Calculated properties

At the r²SCAN+D4 level, monoclinic Ba₄P₂ClBr (space group P2/m) shows a heat of formation of -1.95 eV per atom.